Computed values

Zr3AuZn2 (P4/mmm) | DFT-r2SCAN | unscreened plasma energy of free electrons: 3.26 eV | least unscreened plasma energy over polarisations: 2.69 eV | lowest plasmon: 14.02 eV | plasmonic quality −ε1/ε2 at 633 nm: 0.11 | sunlight absorbed by an opaque piece: 43 % | daylight through a 10 nm film: 25 %
Ca6IrAg5 (Cmmm) | DFT-r2SCAN | shear modulus: 17.1 GPa | Young's modulus: 45.5 GPa | Poisson ratio: 0.33 | density: 5.63 g/cm³ | hydrostatic bulk modulus: 45.1 GPa | universal anisotropy index: 1.1
SrPt6B2 (P6/mmm) | DFT-r2SCAN | shear modulus: 48.9 GPa | Young's modulus: 134 GPa | Poisson ratio: 0.37 | density: 14.1 g/cm³ | hydrostatic bulk modulus: 171 GPa | universal anisotropy index: 2.9
V2Ga (Pnma) | DFT-r2SCAN | field gradient Vzz (Ga): 3.21 ×10²¹ V/m² | field gradient's asymmetry (Ga): 0.98 | quadrupole coupling size (Ga): 13.3 MHz | highest NQR line (Ga): 7.63 MHz